Within r2SCAN-D4//ωB97X-D3(BJ), gaseous Ru(MeCp)(NH2)⁻ (doublet, anion of: amido(methylcyclopentadienyl)ruthenium) is found to have an electronic energy of the quartet relative to the doublet of 0.70 eV.

gaseous RuCl2(CO)2⁺ (doublet, cation of: dicarbonyldichlororuthenium) was studied in ωB97M-V//ωB97X-D3(BJ) (remark: a ground state's spin is unsure), where its electronic energy of the quartet relative to the doublet equals -0.07 eV.

gaseous W(NtBu)2⁻ (doublet, anion of: bis(tert-butylimido)tungsten) was studied in PBE0-D3(BJ)//ωB97X-D3(BJ), where its electronic energy of the quartet relative to the doublet equals 0.09 eV.

gaseous ReO(NMe2)⁻ (doublet, anion of: (dimethylamido)oxorhenium) was studied in ωB97M-V//ωB97X-D3(BJ), where its electronic energy of the quartet relative to the doublet equals 0.16 eV.

Within ωB97M-V//ωB97X-D3(BJ), gaseous ReBr5⁺ (doublet, cation of: rhenium pentabromide) is found to have an electronic energy of the quartet relative to the doublet of 0.19 eV.

Within PBE0-D3(BJ)//ωB97X-D3(BJ), gaseous OsCl4⁺ (doublet, cation of: osmium tetrachloride) is found to have an electronic energy of the quartet relative to the doublet of 0.18 eV.

Within ωB97M-V//ωB97X-D3(BJ), gaseous FeCpCl(CO)2⁻ (doublet, anion of: dicarbonylchloro(cyclopentadienyl)iron) is found to have an electronic energy of the quartet relative to the doublet of 0.22 eV.

Within PBE0-D3(BJ)//ωB97X-D3(BJ), gaseous CrOBr2⁺ (doublet, cation of: dibromooxochromium) is found to have an electronic energy of the quartet relative to the doublet of 0.30 eV.

Within B2GP-PLYP-D3(BJ)//ωB97X-D3(BJ), gaseous RhMe⁺ (doublet, cation of: methylrhodium) (remark: spin-contaminated) is found to have an electronic energy of the quartet relative to the doublet of 0.11 eV.

Within ωB97M-V//ωB97X-D3(BJ), gaseous RhCl2(OH)⁻ (doublet, anion of: dichloro(hydroxo)rhodium) is found to have an electronic energy of the quartet relative to the doublet of 0.38 eV.

gaseous ZrClI⁻ (doublet, anion of: chloroiodozirconium) was studied in r2SCAN-D4//ωB97X-D3(BJ) (remark: a ground state's spin is unsure), where its electronic energy of the quartet relative to the doublet equals -0.03 eV.

gaseous RuCpH⁻ (doublet, anion of: (cyclopentadienyl)hydridoruthenium) was studied in B2GP-PLYP-D3(BJ)//ωB97X-D3(BJ) (remark: a ground state's spin is unsure; spin-contaminated), where its electronic energy of the quartet relative to the doublet equals 0.14 eV.

Within r2SCAN-D4//ωB97X-D3(BJ), gaseous W(CO)2(N2)⁻ (doublet, anion of: dicarbonyl(dinitrogen)tungsten) is found to have an electronic energy of the quartet relative to the doublet of 0.55 eV.

gaseous Mo(allyl)(CO) (name: (allyl)(carbonyl)molybdenum) was studied in r2SCAN-D4//ωB97X-D3(BJ) (remark: a ground state's spin is unsure), where its electronic energy of the quartet relative to the doublet equals 0.04 eV and its electronic energy of the sextet relative to the doublet equals 0.31 eV.

gaseous La(iPrCp)⁻ (doublet, anion of: (isopropylcyclopentadienyl)lanthanum) was studied in ωB97M-V//ωB97X-D3(BJ), where its electronic energy of the quartet relative to the doublet equals 0.62 eV.

gaseous MoOCl(OMe)⁻ (doublet, anion of: chloro(methoxo)oxomolybdenum) was studied in PBE0-D3(BJ)//ωB97X-D3(BJ), where its electronic energy of the quartet relative to the doublet equals 0.15 eV.

Within PBE0-D3(BJ)//ωB97X-D3(BJ), gaseous Mo(EtCp)(CO)2 (name: dicarbonyl(ethylcyclopentadienyl)molybdenum) is found to have an electronic energy of the quartet relative to the doublet of 0.18 eV.

Within PBE0-D3(BJ)//ωB97X-D3(BJ), gaseous Mo(C2H4)(CO)2⁻ (doublet, anion of: dicarbonyl(ethylene)molybdenum) is found to have an electronic energy of the quartet relative to the doublet of 0.27 eV.

Within ωB97M-V//ωB97X-D3(BJ), gaseous Mo(CO)2⁻ (doublet, anion of: dicarbonylmolybdenum) is found to have an electronic energy of the quartet relative to the doublet of 0.22 eV.

gaseous WCp(CO)(NO)⁺ (doublet, cation of: carbonyl(cyclopentadienyl)(nitrosyl)tungsten) was studied in r2SCAN-D4//ωB97X-D3(BJ), where its electronic energy of the quartet relative to the doublet equals 0.42 eV.

gaseous Mo(CO)3(CNMe)⁺ (doublet, cation of: tricarbonyl(methyl isocyanide)molybdenum) was studied in r2SCAN-D4//ωB97X-D3(BJ), where its electronic energy of the quartet relative to the doublet equals 0.53 eV.

gaseous Rh(NH3) (name: amminerhodium) was studied in r2SCAN-D4//ωB97X-D3(BJ), where its electronic energy of the quartet relative to the doublet equals 0.28 eV.

Within B2GP-PLYP-D3(BJ)//ωB97X-D3(BJ), gaseous ZrCp(NH2)⁻ (doublet, anion of: amido(cyclopentadienyl)zirconium) (remark: a ground state's spin is unsure; spin-contaminated) is found to have an electronic energy of the quartet relative to the doublet of 0.01 eV.

Within B2GP-PLYP-D3(BJ)//ωB97X-D3(BJ), gaseous MoCp2Br2⁻ (doublet, in loosely held pieces, anion of: dibromobis(cyclopentadienyl)molybdenum) is found to have an electronic energy of the quartet relative to the doublet of 0.69 eV.